Formula & Space group & System & Functional & Remark & Result \\
\hline
reaction of SiF$_3$–NHCH$_3$ (model compound for SiCN) with HF and the H$_3$O⁺ ion that cleaves the Si–N linkage in water & - & reactants plus 3 explicit H2O, preformed etchant complex conc. 1 M, associative mechanism & ωB97M-V/SMD//B3LYP-D4 & this method missed its lab check; the change with temperature is unreliable; ωB97M-V's Si-N barriers are far below those from measured etch rates & effective activation Gibbs energy at 80 °C (maximum rise above the lowest preceding minimum, reactants included) 72.0 kJ/mol; lg(k/s⁻¹) per bond from Eyring theory at 80 °C and c(preassociated etchant) = 1 mol/L 2.2 \\
the reaction HCOOH* → COOH* + H* on Mo(110) precovered with 10.7 CO per nm² & - & 1.12 nm² cell & r2SCAN+rVV10//rev-vdW-DF2 & the same calculation in rev-vdW-DF2 missed its lab check on clean surfaces' barriers; the barrier may be too high, as the path starts above the reactants' lowest state & energy barrier for the surface reaction from the adsorbed initial state 0.87 eV; E$_{TS}$ − E(separately adsorbed products) 1.45 eV; ΔE$_{TS}$ relative to the clean surface (gas-phase reference for both) 1.39 eV \\
NH$_2$/NH-terminated β-Si$_3$N$_4$(0001) (6.0 NH$_2$ nm⁻², 6.0 NH nm⁻²) & - & band of the twist of NH2 bonded to two Si (mixed with the Mo-N stretch of N bonded to Mo and Si; one mode per cell) at the reacting site after the step N-MoF5* + NH3 → N-MoF4(NH2)* + HF (earlier: MoF6 binds at N-H and loses F as HF; one surface proton had also moved), cell covering 1.5 square nanometres & rev-vdW-DF2 & such values missed their lab check in r2SCAN+rVV10; the product may have lower forms & harmonic wavenumber 1110 cm-1 \\
Y,H-codoped polar orthorhombic HfO$_2$ (Pca2₁) with Y on 3.12% of cation sites and H on 1.56% of anion sites & - & stress-free, Hf$_{31}$YO$_{63}$H SQS supercell, one configuration & r2SCAN+rVV10 & - & volumetric mass density 10.352 g/cm^3; effective frequency of the polar lattice vibrations 314 cm-1 \\
wurtzite gallium nitride & - & pair made of a Sc dopant on a Ga site and a Li dopant on a Ga site, charge 0, spin 1, about Cs symmetry, nucleus: Li with 4 N at 1.93 to 2.22 Å, part of the defect, 2.22 Å from the atom with the most spin & HSE & - & isotropic hyperfine constant a(⁷Li) -4.39 MHz; axial component b of the ⁷Li hyperfine tensor (A∥ = A$_{iso}$ + 2b) -1.59 MHz; nuclear quadrupole coupling constant of lithium-7 0.36 MHz; quadrupole asymmetry parameter 0.50; integrated spin magnetization in the atom's Voronoi volume 0.062 electrons; PAW-sphere s spin population of the atom -0.001 electrons \\
baddeleyite-type hafnia & - & pair made of a N dopant on an O site and a Ca dopant on a Hf site, charge -2, spin 1/2, on the O site with 4 Hf at a mean 2.20 Å, about C1 symmetry, nucleus: Hf with 6 O at 2.04 to 2.30 Å and 1 N at 2.14 Å, 2.14 Å from the atom with the most spin & HSE & - & integrated spin magnetization in the atom's Voronoi volume -0.004 electrons; PAW-sphere s spin population of the atom -0.001 electrons; atomic p spin population ρ$_p$ (PAW sphere) -0.001 electrons; d contribution to the site's PAW-sphere spin magnetisation -0.004 electrons \\
aqueous reaction in which water, with the aid of HF, breaks the Si-Br bond on post-halogen-etch silicon (modeled as the cluster Si(SiH$_3$)$_3$-Br) & - & associative attack at 1 molar etchant, with 3 more water molecules included explicitly & r2SCAN-D4/SMD//B3LYP-D4 & this method missed its lab check; the change with temperature is unreliable; another of the molecules may react from a side branch more easily; rough, as its top isn't a saddle & log10 of the Eyring rate constant per bond (s⁻¹) at 80 °C and 1 M etchant 5.7 \\
polar orthorhombic (Pca21) ZrO2 with uncompensated vacancies on 3.12% of the O sites & - & clamped to the polar phase's (111) plane at -2% biaxial strain, in its own lowest orientation, Zr32O62 cell & DFT-LDA & not checked against measurements & ΔE relative to the polar Pca2_1 film 0.0 meV per formula unit \\
reaction Ti(N(CH3)2)2(Cp)* → Ti(N(CH3)2)(Cp)* + N(CH3)2* on Si/Ti-terminated C54-TiSi2(131) (axes a < b < c) & - & - & RPBE//rev-vdW-DF2 & this method puts whole depositions too far uphill & reaction energy with each species adsorbed separately -0.86 eV \\
pristine (0001) facet of Ti & - & ordered monolayer of the phosphonic acid C4H11O3P (R-PO(OH)2 → RPO3H* + ½ H2, R = butyl), 1-molecule cell, 3.37 molecules/nm² & r2SCAN+rVV10 on rev-vdW-DF2 geometries & not checked against measurements; r2SCAN+rVV10's magnetism here may be an artefact; a packing that reacted further is lower, so the layer may not last; without spin, though the layer may be magnetic & per-molecule reaction energy ΔE$_r$ (from the uncoated surface and gaseous reactant, ΔE$_r$ < 0 favorable) -4.48 eV \\
aqueous conversion of [Hf(C6H4O2)2(OH)2]²⁻ (distorted octahedral, singlet, ligand bound by 4 phenolic O) to [Hf(C6H4O2)(C6H5O2)(OH)3]²⁻ (octahedral, singlet, ligand bound by 3 phenolic O, protonated at phenolic O) & - & balanced by liquid water; ligand, in any protonation state: catecholate & r2SCAN-D4/SMD//B3LYP-D4 with no outer waters & not checked against measurements & standard ΔG at 25 °C 18.7 kJ/mol \\
Ti$_3$SiC$_2$ (titanium silicon carbide) & P6$_3$/mmc & Ta dopant on a Ti site, energetically preferred site among the inequivalent ones & r²SCAN & not checked against measurements & Ta impurity formation energy, referenced to bulk Ta and bulk Ti 0.17 eV \\
atomic H adsorbed on Rh(211) precovered with 9.4 CO per nm² & - & 1.07 nm² cell & rev-vdW-DF2 & - & d(H_ads–Rh_surf), shortest 1.81 Å \\
α-quartz SiO2 & P3221 & Zr on Si's site next to Zr on Si's site, net spin 0 μB at charge 0 and 1 μB at charge -1, in a metastable form at charge -1 & r²SCAN & the same atoms are lower as another defect; the pair isn't bound at some charges; one vibration describes it poorly; such barriers missed their lab check, and real ones can be far lower & classical e⁻ capture barrier (CCD curve crossing, q$_{initial}$ = 0) 0.31 eV \\
reaction cyclo[C(CHC)CCHCHCH]* → cyclo[CCCHCHCH]* + CHC* on Al-terminated Ni2Al3(10-11) & - & - & optB88-vdW//rev-vdW-DF2 & the same calculation in rev-vdW-DF2 missed its lab check & energy barrier for the surface reaction from the adsorbed initial state 1.65 eV \\
hydroxylated α-phase Al$_2$O$_3$(0001) at 15.3 bridging OH per nm² & - & reaction O-H* + (O)2Zr(NEtMe)2* → (O)3Zr(NEtMe)* + HNEtMe (later ligand exchange; following O-H* + Zr(NEtMe)4 → O-Zr(NEtMe)3* + HNEtMe and then O-H* + O-Zr(NEtMe)3* → (O)2Zr(NEtMe)2* + HNEtMe; the grafted Zr is bonded to two O and one OH of the surface), calculated in a cell of 1.37 square nanometers & HSE06-D3(BJ)//r2SCAN+rVV10 & - & slab LUMO energy relative to vacuum after the reaction step (any gaseous product removed) -0.86 eV \\